| compound | space group | theory | result |
|---|---|---|---|
| HgCa$_2$F$_6$ | Immm | DFT-r2SCAN | nearest-neighbour bond length d(Ca–F) 2.36 angstrom; nearest-neighbour bond length d(Hg–F) 2.39 angstrom |
| Rb2PbNpBr8 | P2/m | r²SCAN+U | nearest-neighbour bond length d(Np–Br) 2.75 angstrom; nearest-neighbour bond length d(Pb–Br) 2.92 angstrom; nearest-neighbour bond length d(Rb–Br) 3.30 angstrom |
| SnAgP$_2$Se$_6$ | C2 | r²SCAN+rVV10 | nearest-neighbour bond length d(P–Se) 2.19 angstrom; nearest-neighbour bond length d(Ag–Se) 2.83 angstrom; nearest-neighbour bond length d(Sn–Se) 2.86 angstrom |
| Ca6MgGa2 | Immm | DFT-r2SCAN | minimum Ga–Ga interatomic distance 2.66 angstrom; nearest-neighbour bond length d(Ca–Ga) 3.04 angstrom; nearest-neighbour bond length d(Mg–Ga) 3.04 angstrom; nearest-neighbour bond length d(Ca–Mg) 3.49 angstrom |
| monoclinic Ge1 Na2 Pu1 S4 | No. 10 | DFT-r2SCAN | nearest-neighbour bond length d(Pu–S) 2.66 angstrom; nearest-neighbour bond length d(Ge–S) 2.70 angstrom; nearest-neighbour bond length d(Na–S) 2.90 angstrom |
| AlTa$_2$Ti | P4/mmm | DFT-r2SCAN | minimum Ta–Ta interatomic distance 2.77 angstrom; nearest-neighbour bond length d(Ti–Al) 2.77 angstrom |
| Ir$_4$La$_2$Ge$_3$P | P-4m2 | DFT-r2SCAN | nearest-neighbour bond length d(Ir–Ge) 2.43 angstrom; nearest-neighbour bond length d(Ir–P) 2.43 angstrom; nearest-neighbour bond length d(La–Ge) 3.20 angstrom |
| B6N6H10 | C2/c | r²SCAN+rVV10 | nearest-neighbour bond length d(N–H) 1.01 angstrom; nearest-neighbour bond length d(B–H) 1.20 angstrom; nearest-neighbour bond length d(B–N) 1.42 angstrom |
| CeHSe | P6$_3$/mmc | DFT-r2SCAN | nearest-neighbour bond length d(Ce–H) 2.34 angstrom; nearest-neighbour bond length d(Ce–Se) 3.08 angstrom |
| ZnAuCoNb | P4mm | DFT-r2SCAN | nearest-neighbour bond length d(Co–Zn) 2.50 angstrom; nearest-neighbour bond length d(Nb–Co) 2.64 angstrom; nearest-neighbour bond length d(Au–Zn) 2.76 angstrom |
| SnAu$_3$Y$_4$ | Pmm2 | DFT-r2SCAN | nearest-neighbour bond length d(Y–Au) 2.96 angstrom; nearest-neighbour bond length d(Au–Sn) 2.99 angstrom |
| InPtRhZr | I-4m2 | DFT-r2SCAN | nearest-neighbour bond length d(Rh–In) 2.86 angstrom; nearest-neighbour bond length d(Zr–Pt) 2.86 angstrom; nearest-neighbour bond length d(Zr–Rh) 2.86 angstrom |
| In$_4$Ni$_{15}$V | P4/mmm | DFT-r2SCAN | minimum Ni–Ni interatomic distance 2.45 angstrom; nearest-neighbour bond length d(V–Ni) 2.45 angstrom; nearest-neighbour bond length d(Ni–In) 2.59 angstrom |
| PuZrB4 | P6/mmm | DFT-r2SCAN | minimum B–B interatomic distance 1.83 angstrom; nearest-neighbour bond length d(Zr–B) 2.54 angstrom; nearest-neighbour bond length d(Pu–B) 2.75 angstrom |
| CsGaNpBr6 | P312 | r²SCAN+rVV10 | nearest-neighbour bond length d(Np–Br) 2.77 angstrom; nearest-neighbour bond length d(Ga–Br) 3.03 angstrom; nearest-neighbour bond length d(Cs–Br) 3.54 angstrom |
| C$_8$H$_{12}$N$_6$NiO$_6$ | P2$_1$/c | r²SCAN+rVV10 | nearest-neighbour bond length d(O–H) 0.98 angstrom; nearest-neighbour bond length d(C–H) 1.08 angstrom; nearest-neighbour bond length d(C–O) 1.25 angstrom; nearest-neighbour bond length d(C–N) 1.32 angstrom; nearest-neighbour bond length d(Ni–N) 2.04 angstrom |